Task: estimate the HSE06 result for Os on Ga's site in beta-Ga2O3 (C2/m) (charge +2, spin 3/2, on the Ga site with 6 O at a mean 2.00 Å, about Cs symmetry, nucleus: Ga with 6 O at 1.90 to 2.19 Å, 3.14 Å from the atom with the most spin, mean of 2 alike) (remark: the isotropic part lacks core polarization).
Answer: ⁶⁹Ga isotropic hyperfine coupling 28.9 MHz and anisotropic part (A∥ − a_iso)/2 of the ⁶⁹Ga hyperfine interaction 1.65 MHz

Task: estimate the r2SCAN result for C on Si's site with added H near the interface of pseudomorphic Si0.75Ge0.25 on Si(001) (3.4 Å into the Si0.75Ge0.25 from interface 1) (remark: one site in one model; this method missed its lab check).
Answer: C–H interatomic distance, q = 0 1.121 Å, ω_e of the C-H stretch, charge state 0 2554 cm^-1, anharmonically corrected C-H stretching frequency, q = 0 2183 cm^-1, harmonic C–D stretching frequency, charge state 0 1875 cm^-1 and anharmonic C–D stretching-mode wavenumber (q = 0) 1687 cm^-1

Task: estimate the r2SCAN on r2SCAN+rVV10 geometries result for a Pca2_1 ZrO₂ (101) slab in vacuum (8 cation layers) (polar axis c, 1×2 cell, with 1 × (O²⁻ added on the positive face and O²⁻ taken off on the negative face) per 74 Å² cell) (remark: not checked against measurements).
Answer: vacuum level step across the film (positive-polarization side minus negative-polarization side) 0.23 eV

Task: estimate the PBEsol on rescaled r2SCAN geometries result for a freestanding 1.78 nm thick membrane with (101̄0) surface orientation, made of tantalum heminitride (P3̄m1) (20 atomic layers, both faces Ta-terminated and cut 0.89 Å above the next Ta layer) (remark: functionals differ widely on its moments).
Answer: highest atom-resolved magnetic moment 0.00 μB

Task: estimate the PBEsol on HSE06 geometries result for the magnesium-manganese pair (MgGa–MnGa) in wurtzite gallium mononitride (P6₃mc) (charge -1, spin 2, about Cs symmetry, nucleus: Ga with 4 N at 1.92 to 1.96 Å, 3.21 Å from the atom with the most spin, mean of 2 alike).
Answer: ⁶⁹Ga quadrupolar coupling constant C_Q -10.6 MHz and Voronoi spin population of the atom 0.011 electrons

Q: What does rev-vdW-DF2//r2SCAN+rVV10 give for the etch step H2O2(g) → H2O (near the surface, with no covalent bond to it) + O (on a further C and a further H), with the surface's C-H parted (the first reaction of H2O2 near the C-C dimer bond of (*C)2(*CH)CH) on diamond(100)-(2×1), with one H on each dimer atom (1.01 nm² cell) (remark: not checked against measurements)?
A: The E_ads before reaction (negative = bound) is -0.15 eV and the reaction energy referenced to the separated reactants is -2.97 eV.

Task: estimate the PBEsol ΔSCF on r2SCAN+rVV10 geometries result for a Si atom (in Cl2HSi; bonded to H and 2 Cl, and to O of the surface) of reacted SiHCl3 (split into Cl2HSi (on O) and Cl (on Zn)) on hydroxylated wurtzite ZnO(0001), with 5.6 bridging OH per nm² (coverage 0.92 per nm²) (remark: its lab check passed, but had no case like this; the slab has an unscreened polarization field; the slab's own field lowers the top's lines by roughly 0.2 eV against the substrate's; other products may be lower).
Answer: Si 2p3/2 binding energy (referenced to the vacuum level of the adsorbate-free surface, calibrated to one measured line) 105.60 eV

Q: What does r2SCAN+rVV10 give for a surface O atom (bonded to H and In, and to Ga of the adsorbate; 0.7 Å above the adsorbate-free surface's top heavy atom) beside the adsorbed product of the step O-H* + GaMe3 → O-GaMe2* + CH4 on hydroxylated bixbyite In2O3(111), with 3.4 bridging OH per nm² (coverage 0.56 per nm²) (remark: the product may have lower forms)?
A: The length of the O–H bond is 0.96 Å, the length of the O–In bond is 2.18 Å and the length of the O-Ga bond to the adsorbed species is 1.98 Å.